DFT results

InMg₂Nb (P4/mmm) by SOGGA11 → average volume per atom 20.6 A^3/atom